{"formula": "Al4CuAgPtNi", "sg": "Pmm2, orthorhombic", "xc": "DFT-PBEsol", "ΔEf [eV/atom]": -0.36}
{"formula": "C6H14P4O4Te2", "sg": "P-1, triclinic", "xc": "rVV10", "CBM effective mass [m₀]": 0.85}